crystal & case & functional & remark & energy of the most strongly bound state found (relative to the separated reactants) [eV] & reaction energy (from the most strongly bound state found to the separated products) [eV] \\
\hline
LiF surface with (100) orientation & ligand transfer F* + BFCl2 → Cl* + BF2Cl, which hands Cl to a top Li atom (originally bonded to 5 F), surface area of 1.18 nm² per cell & rev-vdW-DF2//r²SCAN+rVV10 & not checked against measurements & -0.89 & 0.67 \\